Calculated properties

trigonal In2GaTe3 (space group P-3m1) was studied in DFT-r2SCAN, where its density of states within about 0.4 eV of the Fermi level equals 0.389 states/eV per atom. Within AM05, a neutral Y monovacancy in hexagonal YCo3B2 (space group P6/mmm) (36-atom simulation cell) is found to have a density of states within about 0.4 eV of the Fermi level of 0.732 states/eV per atom. trigonal WMoN2 (space group P3m1) was studied in DFT-PBE, where its density of states within about 0.4 eV of the Fermi level equals 0.661 states/eV per atom. Ge on the Sn site in Zr2CSn MAX phase (space group P6_3/mmc) (Ge doping level: 12.5%) was studied in DFT-r2SCAN, where its density of states within about 0.4 eV of the Fermi level equals 0.340 states/eV per atom.